| compound | case | theory | remark | stiffness coefficient C11 [GPa] | stiffness coefficient C22 [GPa] | stiffness coefficient C33 [GPa] | stiffness coefficient C23 [GPa] | stiffness coefficient C13 [GPa] | stiffness coefficient C12 [GPa] |
|---|---|---|---|---|---|---|---|---|---|
| polar orthorhombic (Pca21) HfO2 with Ba on 6.25% of the cation sites and Ta on 12.5% of the cation sites | stress-free, one quasi-random Hf26Ta4Ba2O64 cell, single domain, axis 1 the long one and 3 along the polarization as counted from fluorite | r2SCAN+rVV10 | not checked against measurements | 337 | 358 | 350 | 122 | 102 | 133 |
| polar orthorhombic (Pca21) Hf0.75Zr0.25O2 with Gd on 12.5% of the cation sites and compensating vacancies on 3.12% of the O sites | stress-free, one quasi-random Hf21Zr7Gd4O62 cell, single domain, axis 1 the long one and 3 along the polarization as counted from fluorite | HSE06 | not checked against measurements | 316 | 380 | 384 | 129 | 102 | 133 |